Simulation summary

Q: What does r2SCAN give for an O atom (bonded to 3 Ga and 1 Zn; 3.28 Å from the defect) at interstitial H (charge -1; as a hydroxyl; nearest metals In at 2.5 Å, In at 2.7 Å, Ga at 2.9 Å, In at 3.0 Å and Ga at 3.0 Å) in low-density amorphous InGaZnO4 (5.53 g/cm³) (remark: such values missed their lab check; a learned potential made the glass; it may ionize in a larger cell; metals trap two of the electrons, and in HSE06 such forms are almost never as stable as charge +1)?
A: The ¹⁷O C_Q is 4.03 MHz and the quadrupolar asymmetry parameter ηQ is 0.53.